DFT results

- Al₆ZrHf in I4/mmm, #139: DFT-r2SCAN total magnetic moment per atom 0.0 Bohr magnetons per atom
- VB4 in Pnnm: DFT-r2SCAN total magnetic moment per atom 0.0 Bohr magnetons per atom
- AlZnAsSe in P3m1, #156: DFT-r2SCAN total magnetic moment per atom 0.0 Bohr magnetons per atom
- SnHgAgSr₄Sb in P4/mmm, #123: DFT-r2SCAN total magnetic moment per atom 0.0 Bohr magnetons per atom
- MgCaLi₂P₂ in P3m1, #156: SCAN total magnetic moment per atom 0.0 Bohr magnetons per atom
- Ti₃Ge₂O₁₀ in Cmm2, #35: DFT-HSE06 total magnetic moment per atom 0.0 Bohr magnetons per atom
- Bi₃O₄F₂ in P4₂/mnm, #136: r2SCAN+rVV10 total magnetic moment per atom 0.0 Bohr magnetons per atom
- MnLa₂BaO₅ in I4/mcm, #140: r2SCAN+U total magnetic moment per atom 0.0 Bohr magnetons per atom
- GaInHf₄C₂ in P-6m2, #187: DFT-PBEsol total magnetic moment per atom 0.0 Bohr magnetons per atom
- CuTeCl₅ in P-1, #2: r2SCAN+U+rVV10 total magnetic moment per atom 0.0 Bohr magnetons per atom
- CuNb2AsS2 in R3m: DFT-r2SCAN total magnetic moment per atom 0.0 Bohr magnetons per atom
- ZnCdMg₂Si₃As₆S in P1, #1: r2SCANh total magnetic moment per atom 0.0 Bohr magnetons per atom